Computed values

When monoclinic Li2PbSiSe2S2 in #5 is calculated with r2SCAN shifted to the HSE06 gap, the calculated optical absorption onset relative to Eg is 0.20 eV, the photon energy at which the direct absorption coefficient reaches 10 μm⁻¹ is 2.97 eV, the absorption coefficient at 589 nm from direct transitions is 0.00 per μm and the photovoltaic efficiency limit of a 0.5 μm film from direct optical transitions is 7.1 %.

When triclinic PbU3O8 in #2 is calculated with r2SCAN+U shifted to the HSE06 gap, the calculated optical absorption onset relative to Eg is 0.11 eV, the photon energy at which the direct absorption coefficient reaches 10 μm⁻¹ is 2.39 eV, the absorption coefficient at 589 nm from direct transitions is 2.8 per μm and the photovoltaic efficiency limit of a 0.5 μm film from direct optical transitions is 21.5 %.

When Na2CaEuF8 in I-4m2 is calculated with r2SCAN shifted to the HSE06 gap, the calculated optical absorption onset relative to Eg is 0.23 eV, the photon energy at which the direct absorption coefficient reaches 10 μm⁻¹ is 0.87 eV, the absorption coefficient at 589 nm from direct transitions is 9.1 per μm and the photovoltaic efficiency limit of a 0.5 μm film from direct optical transitions is 15.5 %.

We ran r2SCAN+rVV10 shifted to the HSE06 gap on triclinic HgC12N6H8Br2 in #2 and found that its calculated optical absorption onset relative to Eg is 0.04 eV, its photon energy at which the direct absorption coefficient reaches 10 μm⁻¹ is 3.82 eV, its absorption coefficient at 589 nm from direct transitions is 0.00 per μm and its photovoltaic efficiency limit of a 0.5 μm film from direct optical transitions is 9.8 %.

We ran r2SCAN+rVV10 shifted to the HSE06 gap on tetragonal Rb2GeBr5Cl in #107 and found that its calculated optical absorption onset relative to Eg is 0.64 eV, its photon energy at which the direct absorption coefficient reaches 10 μm⁻¹ is 3.17 eV, its absorption coefficient at 589 nm from direct transitions is 0.30 per μm and its photovoltaic efficiency limit of a 0.5 μm film from direct optical transitions is 13.5 %.

We ran r2SCAN+rVV10 shifted to the HSE06 gap on triclinic ZnIn2TeS3 in #1 and found that its calculated optical absorption onset relative to Eg is 0.13 eV, its photon energy at which the direct absorption coefficient reaches 10 μm⁻¹ is 3.08 eV, its absorption coefficient at 589 nm from direct transitions is 0.82 per μm and its photovoltaic efficiency limit of a 0.5 μm film from direct optical transitions is 18.3 %.

We ran r2SCAN shifted to the HSE06 gap + SOC on monoclinic KPb2LaSe4 in #10 and found that its calculated optical absorption onset relative to Eg is 0.39 eV, its photon energy at which the direct absorption coefficient reaches 10 μm⁻¹ is 2.39 eV, its absorption coefficient at 589 nm from direct transitions is 5.3 per μm and its photovoltaic efficiency limit of a 0.5 μm film from direct optical transitions is 24.8 %.

We ran r2SCAN+rVV10 shifted to the HSE06 gap on PrSmCl3 in C2/m (remark: 4f levels left out) and found that its calculated optical absorption onset relative to Eg is 0.04 eV, its photon energy at which the direct absorption coefficient reaches 10 μm⁻¹ is 1.36 eV, its absorption coefficient at 589 nm from direct transitions is 20 per μm and its photovoltaic efficiency limit of a 0.5 μm film from direct optical transitions is 31.3 %.

We ran r2SCAN shifted to the HSE06 gap on monoclinic Mg2PdH4 in #15 and found that its calculated optical absorption onset relative to Eg is 0.42 eV, its photon energy at which the direct absorption coefficient reaches 10 μm⁻¹ is 3.09 eV, its absorption coefficient at 589 nm from direct transitions is 0.00 per μm and its photovoltaic efficiency limit of a 0.5 μm film from direct optical transitions is 5.1 %.

We ran r2SCAN shifted to the HSE06 gap on Li4PdSbO6 in C2 and found that its calculated optical absorption onset relative to Eg is 0.11 eV, its photon energy at which the direct absorption coefficient reaches 10 μm⁻¹ is 2.71 eV, its absorption coefficient at 589 nm from direct transitions is 0.00 per μm and its photovoltaic efficiency limit of a 0.5 μm film from direct optical transitions is 10.1 %.

When tetragonal MgAl2Te4 in #111 is calculated with r2SCAN+rVV10 shifted to the HSE06 gap, the calculated optical absorption onset relative to Eg is 0.16 eV, the photon energy at which the direct absorption coefficient reaches 10 μm⁻¹ is 3.43 eV, the absorption coefficient at 589 nm from direct transitions is 0.00 per μm and the photovoltaic efficiency limit of a 0.5 μm film from direct optical transitions is 11.7 %.

When Cs3CeSb2Te6 in C2/m is calculated with r2SCAN+rVV10 shifted to the HSE06 gap, the calculated optical absorption onset relative to Eg is 0.86 eV, the photon energy at which the direct absorption coefficient reaches 10 μm⁻¹ is 3.01 eV, the absorption coefficient at 589 nm from direct transitions is 0.029 per μm and the photovoltaic efficiency limit of a 0.5 μm film from direct optical transitions is 5.7 %.